At the r2SCAN+D3(BJ)-ATM level, La incorporated on the Th sublattice in Os₂ThB₂ (#70) (sublattice concentration 1/6) shows a density of states N(E) averaged over approximately EF ± 0.4 eV of 0.295 states/eV per atom.
According to WC, RuZrSr₂O₆ (#123) has a density of states N(E) averaged over approximately EF ± 0.4 eV of 0.337 states/eV per atom, a DOS spin polarization near EF of -15.03 % and a largest atomic spin magnetic moment of 0.938 μ_B.
According to DFT (PBEsol), Sn incorporated on the Ge sublattice in Al₃Pd₄Ge (#146) (sublattice concentration 1/4) (remark: doubtful) has a density of states N(E) averaged over approximately EF ± 0.4 eV of 0.218 states/eV per atom.
According to DFT (PBEsol), AlTiO₃ (#161) has a density of states N(E) averaged over approximately EF ± 0.4 eV of 0.496 states/eV per atom, a DOS spin polarization near EF of 91.73 % and a largest atomic spin magnetic moment of 0.679 μ_B.
According to r2SCAN meta-GGA, Zr₄C₃N (#166) has a density of states N(E) averaged over approximately EF ± 0.4 eV of 0.158 states/eV per atom.
At the DFT (PBEsol) level, S incorporated on the N sublattice in NbTiN₂ (#141) (dopant: S, 6.25%) shows a density of states N(E) averaged over approximately EF ± 0.4 eV of 0.426 states/eV per atom.
At the optB88-vdW level, a neutral Ge vacancy in GeSb2Te4 (R-3m) (28-atom cell) shows a density of states N(E) averaged over approximately EF ± 0.4 eV of 0.462 states/eV per atom.
At the DFT (PBE) level, a neutral Ca interstitial in BaCaGa4P4 (P-3m1) (30-atom cell) shows a density of states N(E) averaged over approximately EF ± 0.4 eV of 0.196 states/eV per atom.
At the r2SCAN meta-GGA level, Zn substituting for Mg (next to 8 Mg) in CaMg3 (Fm-3m) (1 in 24) shows a density of states N(E) averaged over approximately EF ± 0.4 eV of 0.466 states/eV per atom.
According to r2SCAN meta-GGA, FeV₃Zr₂ (#166) has a density of states N(E) averaged over approximately EF ± 0.4 eV of 0.893 states/eV per atom.
At the DFT (PBEsol) level, a neutral Si vacancy in Ti2SiGe (Pmmm) (32-atom cell) shows a density of states N(E) averaged over approximately EF ± 0.4 eV of 0.710 states/eV per atom.
According to DFT (PBE), WMoAl10 (P312) has a density of states N(E) averaged over approximately EF ± 0.4 eV of 0.186 states/eV per atom, a GH of 97.97 GPa, a Hill Young's modulus EH of 232.5 GPa, an elastic tensor component C11 of 239.4 GPa, an elastic tensor component C12 of 60.79 GPa and an elastic tensor component C13 of 59.19 GPa.
At the DFT (PBEsol) level, MnNb₂HfP₂ (#31) shows a density of states N(E) averaged over approximately EF ± 0.4 eV of 0.601 states/eV per atom, a DOS spin polarization near EF of 1.71 % and a largest atomic spin magnetic moment of 1.882 μ_B.
According to DFT-LDA, Sn₂CSi (#115) has a density of states N(E) averaged over approximately EF ± 0.4 eV of 0.089 states/eV per atom.
According to DFT (PBEsol), Al incorporated on the Ni sublattice in NiBaS₂ (#129) (dopant: Al, 25%) has a density of states N(E) averaged over approximately EF ± 0.4 eV of 0.470 states/eV per atom and a DOS spin polarization near EF of -9.90 %.
According to PW91, a neutral Ti-on-Hf antisite in HfTiN2 (P4/mmm) (32-atom cell) has a density of states N(E) averaged over approximately EF ± 0.4 eV of 0.417 states/eV per atom.
At the SCAN level, A15 GaNb₃ shows a density of states N(E) averaged over approximately EF ± 0.4 eV of 1.125 states/eV per atom.
According to DFT (PBE), GaB₅Sb₃As₃ (#8) has a density of states N(E) averaged over approximately EF ± 0.4 eV of 0.076 states/eV per atom and an enthalpy of mixing ΔH_mix from the Cm end members GaB₅As₆ and GaB₅Sb₆ of 64.22 meV per atom.
According to DFT (PBEsol), Fe₂Li₂PAs (#99) has a density of states N(E) averaged over approximately EF ± 0.4 eV of 0.554 states/eV per atom, a GH of 47.95 GPa, a Hill Young's modulus EH of 119.1 GPa, an elastic tensor component C11 of 170.5 GPa, an elastic tensor component C12 of 44.24 GPa and an elastic tensor component C13 of 39.73 GPa.
At the DFT-LDA level, the neutral Hf vacancy (site 3 of 3) in Ti₂Hf₃Se₆Te₄ (#156) (cell size N_atoms = 45) shows a density of states N(E) averaged over approximately EF ± 0.4 eV of 0.314 states/eV per atom.
At the DFT (PBEsol) level, In₂CuAgPd₄ (#6) shows a density of states N(E) averaged over approximately EF ± 0.4 eV of 0.331 states/eV per atom.
At the WC level, the neutral Pt vacancy in L11 CuPt (#166) (cell size N_atoms = 32) shows a density of states N(E) averaged over approximately EF ± 0.4 eV of 0.540 states/eV per atom.
According to DFT (PBE), the neutral N vacancy (site 2 of 3) in Zr₂Hf₃N₅ (#166) (cell size N_atoms = 30) has a density of states N(E) averaged over approximately EF ± 0.4 eV of 0.338 states/eV per atom.
According to DFT (PBEsol), MnFeCo3Ni3 (P-4m2) has a density of states N(E) averaged over approximately EF ± 0.4 eV of 1.236 states/eV per atom, a DOS spin polarization near EF of -2.84 % and a largest atomic spin magnetic moment of 2.755 μ_B.
According to DFT (PBE), Zr₂Hf₂CN₃ (#65) has a density of states N(E) averaged over approximately EF ± 0.4 eV of 0.280 states/eV per atom and an enthalpy of mixing ΔH_mix from the Cmmm end members Hf₄CN₃ and Zr₄CN₃ of -3.303 meV per atom.
At the DFT-LDA level, PdPt₃Co₄ (#47) shows a density of states N(E) averaged over approximately EF ± 0.4 eV of 1.288 states/eV per atom, a DOS spin polarization near EF of -49.79 % and a largest atomic spin magnetic moment of 1.764 μ_B.
According to DFT (PBEsol), BiSn₂Cu₃ (#164) has a density of states N(E) averaged over approximately EF ± 0.4 eV of 0.393 states/eV per atom.
According to GFN1-xTB (tight binding), a neutral Si vacancy (site 3 of 6) in Si2CGe (P3m1) (36-atom cell) has a density of states N(E) averaged over approximately EF ± 0.4 eV of 0.173 states/eV per atom.
At the DFT (PBEsol) level, a neutral C vacancy (next to 1 Si) in GeSi3C3Sn (P3m1) (32-atom cell) shows a density of states N(E) averaged over approximately EF ± 0.4 eV of 0.193 states/eV per atom.
According to DFT (PBE), an Ag substitutional in fcc copper (sublattice concentration 1/27) has a density of states N(E) averaged over approximately EF ± 0.4 eV of 0.281 states/eV per atom.
At the DFT (PBEsol) level, SnGe₅Si₂ (#156) shows a density of states N(E) averaged over approximately EF ± 0.4 eV of 0.088 states/eV per atom.
According to r2SCAN meta-GGA, a neutral vanadium-on-Ta antisite in VNbTaN₃ (#143) (cell size N_atoms = 36) has a density of states N(E) averaged over approximately EF ± 0.4 eV of 0.211 states/eV per atom.